According to DFT-HSE06, IrRu4Sc6 in Imm2 has a volume of 17.6 Å³/atom.